Computed values

Mg2CdWN4 (space group Pmn2_1) | HSE06 | calculated electronic band gap: 3.57 eV
Ba4In2Ti2O11 (space group Fmm2) | HSE06 | calculated electronic band gap: 3.61 eV
LiBaAs (space group P6_3/mmc) | r²SCAN+rVV10 | calculated electronic band gap: 1.27 eV
Ba2AuN (space group Fd-3m) | r²SCAN+rVV10 | calculated electronic band gap: 0.60 eV